First-principles data

Si$_{36}$N$_{22}$C$_{28}$H$_{54}$ model of a-SiCN:H at 39 at% H, reaction Si-H + H2O → Si-OH + H2 of one molecule with one Si-H bond, at one 1.49 Å bond picked as typical, with the attacked Si bonded to 1 H and 3 C, and the leaving H to 1 Si, at the transition state by r2SCAN+rVV10 (remark: the glass is a bond-switching model) -> Bader charge on the attacked Si atom 2.79 e, AIM charge on the departing hydrogen atom -0.58 e, Bader charge on the O atom of the molecule -1.34 e, Bader charge on the transferred H atom 0.52 e
methyl-terminated OSG (SiCOH) with Me/Si ≈ 0.67 (Si$_{27}$C$_{18}$O$_{45}$H$_{54}$ cell), reaction Si-CH3 + HBr → Si-Br + CH4 of one molecule with one Si-CH3 bond, one reaction site chosen for a low transition state (1.85 Å bond, attacked Si with 3 O and 1 C nearest neighbors, leaving C with 3 H and 1 Si at 110°, 111° and 112° to the bond), evaluated in the pre-reaction complex by r2SCAN+rVV10 (remark: the glass is a bond-switching model) -> Bader charge on the attacked Si atom 3.15 e, AIM charge on the departing carbon atom -0.73 e, Bader charge on the Br atom of the molecule -0.22 e, Bader charge on the transferred H atom 0.22 e
SiO$_2$ in the amorphous state, reaction Si-O + CH3OH → Si-OCH3 + H-O of one molecule with one Si-O bond, in the cleavage product of an individual 1.63 Å Si–O bond chosen for a low-lying transition state, target Si bearing 4 O, departing O shared by 2 Si, bridging angle 125° by r2SCAN+rVV10 (remark: a learned potential made the glass) -> Bader charge on the attacked Si atom 3.24 e, AIM charge on the departing oxygen atom -1.49 e, Bader charge on the O atom of the molecule -1.38 e, Bader charge on the transferred H atom 0.68 e
Si$_2$N$_2$O in the amorphous state, reaction Si-O + H2O → Si-OH + H-O of one molecule with one Si-O bond, at one 1.63 Å bond picked for a low transition state, with the attacked Si bonded to 3 O and 1 N, and the leaving O to 2 Si at an angle of 120° to the bond, before the molecule comes by r2SCAN+rVV10 (remark: a learned potential made the glass) -> Bader charge on the attacked Si atom 3.19 e, AIM charge on the departing oxygen atom -1.62 e
hydrogenated amorphous silicon carbide (SiC:H) with 42% H (modelled as Si40C44H60), reaction Si-Si + H2O → Si-OH + H-Si of one molecule with one Si-Si bond, at one 2.39 Å bond picked for a low transition state, with the attacked Si bonded to 2 C and 2 Si, and the leaving Si to 1 H, 2 C and 1 Si at angles of 98°, 116° and 116° to the bond, at the transition state by r2SCAN+rVV10 (remark: the glass is a bond-switching model) -> Bader charge on the attacked Si atom 2.01 e, AIM charge on the departing silicon atom 1.68 e, Bader charge on the O atom of the molecule -1.38 e, Bader charge on the transferred H atom 0.51 e